Computed values

Formula & System & Functional & Remark & log10 of the forward rate coefficient in s⁻¹ at 200 °C & log10 of the forward rate coefficient in s⁻¹ at 300 °C & log10 of the forward rate coefficient in s⁻¹ at 400 °C & log10 of the reverse rate coefficient in s⁻¹ per surface site at 300 °C, for unit coverages of the reacting species \\
\hline
the reaction CH3CH2OH* → CH3CHOH* + H* on Rh(111) precovered with 1.9 (MeCp) per nm² & 1.57 nm² cell & harmonic transition-state theory on rev-vdW-DF2 & this method missed its lab check on clean surfaces' barriers & 7.5 & 8.5 & 9.2 & 7.4 \\